Mg6Ga5Al [Immm], (001) surface, 12.8 Å film / PBEsol / surface energy 0.8 J/m2
CoNi2Se4 [C2/m], (010) surface, 3.6 Å film / MACE-MPA-0 (machine-learned potential) / surface energy 0.4 J/m2
orthorhombic LaGe (lanthanum monogermanide) [Cmcm], (100) face, 11.3 Å thin film / HSE06 (remark: doubtful: it includes the strain energy of another functional's geometry) / surface energy 1.3 J/m2
monoclinic Au8Zn2Sn [C2/m], (100) face, 14.1 Å thin film / HSE06 (remark: doubtful: it includes the strain energy of another functional's geometry) / surface energy 1.0 J/m2
tetragonal Ru2PtNiAl4 [P4mm], (110) face, 10.6 Å thin film / r2SCAN / surface energy 1.9 J/m2
rhombohedral FePt3Ni3 [R3m], (11-20) face, 6.6 Å thin film / r2SCAN / surface energy 2.1 J/m2
La3Co2Ge4 [C2/m], (010) surface, 4.2 Å film / PBEsol / surface energy 1.2 J/m2
tetragonal SrPdTe [I4_1md], (110) face, 14.1 Å thin film / PET-OMAD-S (machine-learned potential) / surface energy 0.6 J/m2
hexagonal ordered LaAs0.5Sb0.5 [P6_3/mmc], (11-20) face, 8.8 Å thin film / WC (remark: doubtful: it includes the strain energy of another functional's geometry) / surface energy 1.0 J/m2
monoclinic Ag6Al [C2/m], (001) face, 18.8 Å thin film / EAM (force field) / surface energy 1.1 J/m2
orthorhombic Nb2Co3Ag [Ama2], (010) face, 12.4 Å thin film / vdW-DF-cx (remark: doubtful: it includes the strain energy of another functional's geometry) / surface energy 2.6 J/m2
tetragonal CaNi4Sn6 [I-42m], (001) face, 9.4 Å thin film / optB88-vdW (remark: doubtful: it includes the strain energy of another functional's geometry) / surface energy 0.6 J/m2
cubic K2NaRhF6 [Fm-3m], (110) face, 11.8 Å thin film / PET-OMat-S+D3(BJ) (machine-learned potential) / surface energy 0.6 J/m2
HgZnTe2 [Pna21], (100) surface, 7.7 Å film / r2SCAN / surface energy 0.2 J/m2
orthorhombic ordered Ta0.5Nb0.5Au [Cmm2], (010) face, 8.4 Å thin film / r2SCAN / surface energy 1.8 J/m2
hexagonal Mg3Y3PdCu2 [P-62m], (10-10) face, 12.8 Å thin film / r2SCAN / surface energy 1.2 J/m2